Computed values

In4Al5Ga3P6As6 (P1); PBE0 (remark: doubtful: it includes the strain energy of another functional's geometry); ΔE_mix vs. P1 In2Ga4P3As3 and P1 In2Al4P3As3 1.442 meV/atom